First-principles data

LAK on r²SCAN geometries predicts that a Ga atom (bonded to 4 O; to 5 O without the defect; 2.62 Å from the defect) at interstitial H (charge -1; as a hydroxyl; nearest metals Ga at 2.3 Å, Ga at 2.6 Å, Ga at 2.7 Å, In at 2.8 Å and Ga at 3.1 Å) in amorphous In-Ga oxide (In:Ga = 1:2) (remark: such values missed their lab check; a learned potential made the glass; metals trap two of the electrons, and in HSE06 such forms are almost never as stable as charge +1; includes a lasting rearrangement of the glass) has a quadrupole coupling C_Q of ⁷¹Ga of 33.8 MHz. PBE0-D3(BJ) predicts that the gas-phase reaction HfCl3(NEt2) → HfCl2(NEt2) + Cl (remark: not checked against measurements) has a bond dissociation enthalpy at 298 K of 508.9 kJ/mol and a reaction entropy at 298 K and 1 bar of 141 J/(mol K). RPBE//rev-vdW-DF2 predicts that the reaction RhCl(PF3)2* + AlH2* → Rh(PF3)2* + AlH2Cl* on Rh(111) (remark: a bond is so stretched that an adsorbate may be little more than its pieces) has an activation barrier from the separately adsorbed reactants of 0.15 eV. LAK + Landauer transport gives the CsCl-type NiAl(110) / Si-terminated fluorite NiSi2(111) junction (listed from the bottom up, matched at 12:11 surface cells, strained by up to 1.8%, each crystal's close-packed rows turned from the last one's by 6°) (remark: the same calculation in r2SCAN missed its lab check on sharp joins of pure metals; an idealized interface) a specific resistance of 4.17 fΩ m², a mean electron reflection probability (incident from the lower NiAl) of 82.5 %, a mean electron reflection probability (incident from the upper NiSi2) of 66.8 % and a Landauer conductance per area of 0.1791 ×10¹⁵ S/m². HSE06 on r²SCAN geometries predicts that a Ga atom (bonded to 4 O; 4.00 Å from the defect) at an O vacancy (charge +2; the missing O was bonded to 1 In, 1 Ga and 2 Zn; nearest metals Zn at 2.0 Å, Ga at 2.1 Å, Zn at 2.1 Å, In at 2.9 Å and Zn at 3.1 Å) in low-density a-InGaZnO₄ model with ρ = 4.75 g·cm⁻³ (remark: such values missed their lab check; a learned potential made the glass) has a quadrupole coupling C_Q of ⁷¹Ga of -14.8 MHz. r²SCAN molecular dynamics predicts that the recoil ejection of Cl from the surface of Cl-modified W(110) (3.5 Cl nm⁻² added to the bare surface) (outermost Cl atom with 3 Cl-W bonds to the surface, recoil along the outward surface normal, 0.85 nm² cell, 0 K) (remark: this method missed its lab check on differences between elements' cohesive energies; from the kinematics of one elastic head-on hit from behind, so not a sputtering threshold) has a minimum He ion energy to give the threshold recoil of 11.9 eV, a minimum Ne ion energy to give the threshold recoil of 4.71 eV, a minimum Ar ion energy to give the threshold recoil of 4.37 eV, a minimum Kr ion energy to give the threshold recoil of 5.21 eV, a minimum Xe ion energy to give the threshold recoil of 6.51 eV and a minimum electron energy to give the threshold recoil of 66.1 keV. harmonic transition-state theory on rev-vdW-DF2 predicts that the reaction CHCHO* → HCO* + CH* on Mo(110) (remark: this method missed its lab check on barriers) has a log10 of the forward rate constant in s⁻¹ (200 °C) of 6.3, a log10 of the forward rate constant in s⁻¹ (300 °C) of 7.5, a log10 of the forward rate constant in s⁻¹ (400 °C) of 8.3 and a log10 of the backward rate constant in s⁻¹ (300 °C, per site at unit coverages) of 1.6. HSE gives substitutional carbon on the silicon site in beta-trisilicon tetranitride (space group P6₃/m) (most stable configuration of each charge state) (remark: not checked against measurements) a transition level above valence band (+1/0) of 0.41 eV, a pressure coefficient of the transition level's height above the valence band (+1/0) of -41 meV/GPa and a pressure coefficient of the transition level's depth below the conduction band (+1/0) of 55 meV/GPa.